DFT results

zincblende gallium monoarsenide [F-43m, cubic] by DFT-LDA → theoretical smallest direct gap 0.445 eV [experiment: band gap = 1.5 eV (0 K)]